First-principles data

GGA-PBE gives CoCuSn₈ in #21 (at the lattice parameters of CoAuSn₈) a calculated band gap of 0.0 eV.
PW91 gives Pb2SnTiO6 in Pmm2 a calculated band gap of 1.9 eV.
GGA-PBE predicts that BaAl₂ZrO₆ in #155 (at 8 GPa) has a calculated band gap of 3.1 eV.
r²SCANh predicts that ScAlN₂ in #123 (+2% (110) biaxial strain, out-of-plane dimension fixed) has a calculated band gap of 1.9 eV.
HSE predicts that Hg₂ZnS₂Se in #156 has a calculated band gap of 0.4 eV.
r²SCAN predicts that InAlN₂ in #156 (P3m1 configuration, 50% heteroatomic pairs) has a calculated band gap of 1.3 eV. Measurements on Al0.5In0.5N (alloy, wurtzite, P63mc) find an optical gap of 2.56 eV (film, sputtered on sapphire, degenerate n-type 10^20-10^21 cm-3, Burstein-Moss shifted).
HSE03 predicts that HfTiS₄ in #164 (uniaxial ε_[0001] = +2.4%, ε⊥ = 0) has a calculated band gap of 0.8 eV.
GGA-PBEsol predicts that zinc-blende GaAs (remark: doubtful: the gap is so narrow that the bands may be crossed or inverted) has a calculated band gap of 0.1 eV. Experiment gives it a band gap of 1.43 eV (zincblende).